Calculated properties

Q: What does PBEsol on HSE06 geometries give for B<sub>Ge</sub>–H<sub>i</sub> in zincblende Si<sub>0.5</sub>Ge<sub>0.5</sub> (an ordered alloy, charge -1, spin 1/2, about C3v symmetry, nucleus: Ge with 4 Si at 2.40 to 2.41 Å, 5.87 Å from the atom with the most spin, mean of 3 alike) (remark: this charge is never the stable one; probably depends on the cell's size; the isotropic part lacks core polarization)?
A: The isotropic ⁷³Ge hyperfine constant is -22.1 MHz and the ⁷³Ge anisotropic hf coupling A<sub>aniso</sub> (A∥ = A<sub>iso</sub> + 2A_aniso) is -0.36 MHz.

Task: estimate the DD-PBE0 on HSE06 geometries result for V<sub>Ge</sub> in alpha-Ge (at the measured lattice, charge -3, spin 1/2, about C1 symmetry, nucleus: Ge with 4 Ge at 2.46 to 2.54 Å, 5.57 Å from the atom with the most spin) (remark: probably depends on the cell's size; sensitive to the k-mesh; rough, as it's sensitive to the k-mesh; the isotropic part lacks core polarization).
Answer: isotropic ⁷³Ge hyperfine constant -20.0 MHz and ⁷³Ge anisotropic hf coupling A<sub>aniso</sub> (A∥ = A<sub>iso</sub> + 2A_aniso) -2.84 MHz

Task: estimate the DD-PBE0 on HSE06 geometries result for N<sub>O</sub> in rutile GeO<sub>2</sub> (charge +2, spin 1/2, about C1 symmetry, nucleus: Ge with 5 O at 1.83 to 1.91 Å and 1 N at 2.04 Å, 2.04 Å from the atom with the most spin) (remark: this charge is never the stable one; the isotropic part lacks core polarization).
Answer: isotropic ⁷³Ge hyperfine constant 7.98 MHz and ⁷³Ge anisotropic hf coupling A<sub>aniso</sub> (A∥ = A<sub>iso</sub> + 2A_aniso) 0.20 MHz

Task: estimate the r2SCAN on HSE06 geometries result for Ge<sub>N</sub> in wurtzite GaN (space group No. 186) (charge +1, spin 1, about C3v symmetry, nucleus: Ge with 4 Ga at 2.26 to 2.35 Å, part of the defect and with the most spin) (remark: the isotropic part lacks core polarization).
Answer: isotropic ⁷³Ge hyperfine constant 11.9 MHz and ⁷³Ge anisotropic hf coupling A<sub>aniso</sub> (A∥ = A<sub>iso</sub> + 2A_aniso) 13.7 MHz

Q: What does r2SCAN on HSE06 geometries give for Ge<sub>Si</sub>–V<sub>N</sub> in beta-Si<sub>3</sub>N<sub>4</sub> (charge 0, spin 1/2, on the N site with 3 Si at a mean 1.73 Å, about Cs symmetry, nucleus: Ge with 3 N at 1.90 to 1.95 Å, part of the defect, 2.71 Å from the atom with the most spin) (remark: the isotropic part lacks core polarization)?
A: The isotropic ⁷³Ge hyperfine constant is 74.8 MHz and the ⁷³Ge anisotropic hf coupling A<sub>aniso</sub> (A∥ = A<sub>iso</sub> + 2A_aniso) is -5.60 MHz.